Calculations on Zn4SSeTe2 (Amm2) with PET-MAD-S 1.6+D3(BJ) (machine-learned potential) yield a frequency of the lowest Γ-point optical mode (negative values denote imaginary frequencies) of 46.62 cm⁻¹.
Calculations on 2H-InAs with GFN1-xTB (tight binding) yield a compression modulus of 53 GPa. As measured, InAs (F-43m) has a bulk modulus of 58 GPa (300 K).
Calculations on MgSiN2 (R3m) with AM05 yield a frequency of the lowest Γ-point optical mode (negative values denote imaginary frequencies) of 193.8 cm⁻¹.
Calculations on HfZrO4 (C2/m) with r2SCAN meta-GGA yield a cell length a of 11.31 Å, a lattice parameter b of 3.997 Å, a lattice constant c of 7.996 Å, a D_calc of 6.551 g/cm3, a ⟨dNN⟩ of 2.057 Å and a β (conventional cell) of 110.6 deg.